Computed values

At the DFT (r2SCAN) level, rhombohedral LaMnCoGe in R3m (remark: doubtful: it includes the strain energy of another functional's geometry) shows an energy of mixing ΔE_mix (reference states: LaCo₂Ge and LaMn₂Ge, both in space group R3̄m) of -167.0 meV/atom.